ωB97X-D3(BJ) predicts that gaseous SbS (name: antimony monosulfide) has a Sb-S distance of 2.181 Å.
ωB97X-D3(BJ) gives gaseous Sb(SH)2⁻ (singlet, anion of: bis(sulfanyl)antimony) a Sb-S distance (center to ligand) of 2.456 Å and a S-Sb-S angle of 100 degrees.